{"compound": "WMoSiGe₃", "space_group": "Cm", "system": "v_Ge[0] center (next to 3 Ge, 3 Mo, 2 Si and 2 W), 36-atom supercell", "method": "r2SCAN", "average outward relaxation of the first-neighbor shell around the defect [Å]": -0.047, "displacement d_max of the most displaced host atom [Å]": 0.289}